{"compound": "C6H14Cl4CoAs2", "space_group": "#14", "method": "r2SCAN+rVV10", "atomic volume [Å3/atom]": 11.6}